First-principles data

compound; symmetry; case; theory; remark; ²⁸Si→³⁰Si isotope shift of the harmonic frequency for the defect's Si atom [cm^-1]; harmonic ¹⁴N → ¹⁵N isotope shift for an N atom 1.79 Å from the defect Si atom [cm^-1]
wurtzite GaN; P63mc; Li on Ga's site next to Si on Ga's site, charge -1, Cs symmetry, local vibrational mode: the 2nd highest of 5 found about its light atoms, mainly a stretch of N-Si; r2SCAN; "further local modes may be missing; may lie within the host's longitudinal optical band"; -3.0; -10.1